According to PBEsol, the Hf-Cu compound Hf3Cu (P4/mmm) has a lowest Γ-point phonon frequency excluding acoustic modes (imaginary reported as negative) of 80.11 cm-1.

According to r²SCAN+D3(BJ)-ATM, a 2D sheet of Hf3 S2 Se6 V1 (Cm) (1-layer) has a workfunction of 5.85 eV.

At the HSE06 level, a (110)-oriented surface of wolframite-type MgMoO4 (10.9 Å thick layer) shows a surface energy σ of 0.61 J/m^2.

According to PET-OMat-S (machine-learned potential), the Mn-Fe-Co compound MnFe2Co2 (P3m1) has a Voigt–Reuss–Hill shear modulus of 118.9 GPa, an isotropic Young's modulus in the Voigt–Reuss–Hill (VRH) scheme of 230.2 GPa, a C11 of 241.2 GPa, a C12 of -9.10 GPa, a C13 of -24.37 GPa and a C33 of 283.2 GPa.